Calculated properties

ordered Sn₀.₂₅Ge₀.₇₅O₂ (R-3) was studied in HISS (remark: doubtful: the cell and its end members may not have kept one structure), where its energy of mixing from SnO2 and GeO2 in the Pa-3 structure equals -10.40 meV/atom.